Computed values

Ni1 O4 Sr3 (space group Pnnm, no. 58) was studied in r²SCAN+U, where its atomic volume equals 15 A^3/atom. Experimentally, MnTe (NiAs type, P63/mmc) has an ordered moment of 5 μB (for Mn). Within DFT (r2SCAN), zinc blende MnTe is found to have a site magnetic moment (max.) of 4.36 μB, a saturation magnetisation μ_0M_s of 0.00 T and an energy by which FM order is favored over the best competing order of -100 meV per magnetic atom. Ge1 V8 W1 (space group C2/m, no. 12) was studied in DFT (r2SCAN), where its site magnetic moment (max.) equals 0.95 μB, its saturation magnetisation μ_0M_s equals 0.00 T, its absolute DOS spin polarization at EF equals 0.00 % and its energy by which FM order is favored over the best competing order equals -5 meV per magnetic atom. Fe4 O8 Zr1 (space group C2, no. 5) was studied in hybrid DFT (HSE06), where its calculated lowest direct bandgap equals 3.28 eV. Within DFT-PBEsol, the In3 Ni1 Rh4(211) surface (space group Im-3m, no. 229) is found to have an E_surf of 1.8 J/m2. B2 Bi1 Ca1 Ga1 O7 (space group Cmm2, no. 35) was studied in hybrid DFT (HSE06), where its calculated energy gap equals 5.0 eV. Within DFT (r2SCAN), Ge1 Hf2 O2 (space group I4/mmm, no. 139) is found to have a ΔHf of -2.4 eV atom⁻¹. Co1 Se5 Sr2 Te1 (space group Pnma, no. 62) was studied in DFT (r2SCAN), where its magnetic moment per atom equals 0.0 μB per atom.